Computed values

Within r2SCAN+rVV10, the CaAl4O7(110)/SrO(100) interface is found to have an ideal work of separation (W_sep) of 1.83 J/m^2, a minimum interfacial distance of 1.76 Å and an interfacial dipole of 1.40 eV. Within r2SCAN+rVV10, the AlB2-type YSi2(10-10)/ScAl3(100) interface is found to have an ideal work of separation (W_sep) of 2.74 J/m^2, a minimum interfacial distance of 2.61 Å and a contact potential difference Φ(YSi2) − Φ(ScAl3) of 0.87 eV. Within r2SCAN+rVV10, the MoP2(010)/tetragonal HfO2(001) interface (remark: this method failed a lab check: work of separation) is found to have an ideal work of separation (W_sep) of 0.83 J/m^2. the cubic TaN(100)/MgSe2(100) interface was studied in r2SCAN+rVV10 (remark: this method failed a lab check: work of separation), where its ideal work of separation (W_sep) equals 1.28 J/m^2. the HoMg(110)/PrPt2(110) interface was studied in r2SCAN+rVV10, where its ideal work of separation (W_sep) equals 3.23 J/m^2, its minimum interfacial distance equals 2.58 Å and its contact potential difference Φ(HoMg) − Φ(PrPt2) equals 0.09 eV. Within r2SCAN+rVV10, Pm-3m BaZrO3(100) on P63/mmc MoTe2(0001) is found to have an ideal work of separation (W_sep) of 0.51 J/m^2, a minimum interfacial distance of 3.21 Å and an interfacial dipole of -0.04 eV. the MgB2(10-10)/W2C(101) interface was studied in r2SCAN+rVV10, where its ideal work of separation (W_sep) equals 5.37 J/m^2, its minimum interfacial distance equals 1.56 Å and its contact potential difference Φ(MgB2) − Φ(W2C) equals 0.10 eV. Within r2SCAN+rVV10, Sn(100) on N-terminated TaN(10−12) (tungsten carbide type) is found to have a separation work of 1.23 J/m^2, a θc of 0 degrees and a metal–substrate distance of 1.83 Å. Within r2SCAN+rVV10, Tl(0001) on Mo-terminated tungsten carbide-structured MoC(0001) is found to have a separation work of 2.11 J/m^2, a W_adh (upper limit 2 × metal surface energy) of 0.94 J/m^2, a θc of 0 degrees and a metal–substrate distance of 2.51 Å. Within r2SCAN+rVV10, the LaS(100)/ZrGe(110) interface is found to have an ideal work of separation (W_sep) of 1.33 J/m^2, a minimum interfacial distance of 2.67 Å and a contact potential difference Φ(LaS) − Φ(ZrGe) of -1.65 eV. the BaNb7O9(001)/cubic ZrO2(111) interface was studied in r2SCAN+rVV10 (remark: this method failed a lab check: work of separation), where its ideal work of separation (W_sep) equals 1.21 J/m^2. Within r2SCAN+rVV10, the RbTmO2(10-14)/RuIn3(100) interface is found to have an ideal work of separation (W_sep) of 0.82 J/m^2, a minimum interfacial distance of 2.17 Å and an interfacial dipole of -2.45 eV.